| Formula | Symmetry | Method | Result |
|---|---|---|---|
| tetragonal Y4Rh3In | P4/mmm, #123 | r2SCAN meta-GGA | energy of formation -0.74 eV per atom |
| monoclinic Zr2ZnGe2 | C2/m, #12 | r2SCAN meta-GGA | interband ε2 (3 eV) 16; interband ε2 (5 eV) 13 |